| crystal | system | theory | remark | result |
|---|---|---|---|---|
| free-standing (100) slab of nonpolar orthorhombic (Pbcn) Hf0.5Zr0.5O2 with 6 cation layers | Miller indices referred to a 4.9 × 5.7 × 5.2 Å cell, alternating Hf and Zr planes, under -3% biaxial strain, clean surfaces | r2SCAN+rVV10 | not checked against measurements; the film left that phase as it relaxed, and what it became depends on the search | mean cation q_Bader (cation layer 1 from the surface, two-face average) 2.58 e; mean cation q_Bader (cation layer 2 from the surface, two-face average) 2.65 e; mean cation q_Bader (cation layer 3 from the surface, two-face average) 2.66 e |
| vacuum-separated HfO2 (001) slab containing 5 cation planes and constructed from the tetragonal structure (space group P42/nmc) | indexed with a = 3.6 Å, b = 3.6 Å, c = 5.2 Å, no adsorbates | r2SCAN+rVV10 | not checked against measurements; it may have no barrier to the lower form; only metastable | mean cation q_Bader (cation layer 1 from the surface, two-face average) 2.59 e; mean cation q_Bader (cation layer 2 from the surface, two-face average) 2.65 e; mean cation q_Bader (cation layer 3 from the surface, two-face average) 2.66 e |
| substrate-free ZrO2 film 6 cation layers thick, cut parallel to the (001) plane of the monoclinic P21/c crystal | with 3 adsorbed H2O per face in a 27 Å² surface unit cell | r2SCAN+rVV10 | not checked against measurements; some molecules are loosely bound and turn easily; sensitive to the arrangement of H | average cation Bader charge in cation layer 1 (counted from the surface with the higher vacuum level) 2.68 e; average cation Bader charge in cation layer 2 (counted from the surface with the higher vacuum level) 2.67 e; average cation Bader charge in cation layer 3 (counted from the surface with the higher vacuum level) 2.67 e; average cation Bader charge in cation layer 4 (counted from the surface with the higher vacuum level) 2.67 e; average cation Bader charge in cation layer 5 (counted from the surface with the higher vacuum level) 2.68 e; average cation Bader charge in cation layer 6 (counted from the surface with the higher vacuum level) 2.70 e |